Computed values

NdIrGe (space group Pnma); r²SCAN; shear elastic modulus: 43 GPa; modulus of elasticity: 115 GPa
trigonal BaMnTeO6 (space group P312); r²SCAN+U; shear elastic modulus: 47 GPa; modulus of elasticity: 122 GPa
Sr2Ge (space group Fm-3m); r²SCAN; shear elastic modulus: 19 GPa; modulus of elasticity: 48 GPa
Hf2Pt (space group I4/mmm); r²SCAN; shear elastic modulus: 66 GPa; modulus of elasticity: 174 GPa
C15 ScIr2 (space group Fd-3m); r²SCAN; shear elastic modulus: 107 GPa; modulus of elasticity: 279 GPa
tetragonal Ag2ZnSiS4 (space group I-4); r²SCAN+rVV10; shear elastic modulus: 17 GPa; modulus of elasticity: 47 GPa
orthorhombic iron aluminum boride (Fe6AlB2) (space group Immm); r²SCAN; shear elastic modulus: 89 GPa; modulus of elasticity: 230 GPa
monoclinic copper gallium oxide (CuGaO3) (space group C2/m); r²SCAN+U; shear elastic modulus: 55 GPa; modulus of elasticity: 140 GPa
NiSO4 (space group Cmcm); r²SCAN+U; shear elastic modulus: 59 GPa; modulus of elasticity: 146 GPa
tetragonal Zr6CN2 (space group P4_2/mnm); r²SCAN; shear elastic modulus: 99 GPa; modulus of elasticity: 251 GPa
cubic calcium rhodium germanide (Ca3Rh4Ge4) (space group I-43m); r²SCAN; shear elastic modulus: 41 GPa; modulus of elasticity: 109 GPa
monoclinic strontium bismuth oxide (SrBiO3) (space group P2_1/c); r²SCAN+rVV10; shear elastic modulus: 56 GPa; modulus of elasticity: 146 GPa
A15 Mo3Os; r²SCAN; shear elastic modulus: 128 GPa; modulus of elasticity: 337 GPa
orthorhombic KLiSn intermetallic (space group Cmcm); r²SCAN; shear elastic modulus: 5 GPa; modulus of elasticity: 12 GPa
orthorhombic ZrMoMn intermetallic (space group Cmcm); r²SCAN; shear elastic modulus: 56 GPa; modulus of elasticity: 149 GPa
orthorhombic magnesium zinc oxide (Mg2ZnO3) (space group Cmc2_1); r²SCAN; shear elastic modulus: 47 GPa; modulus of elasticity: 127 GPa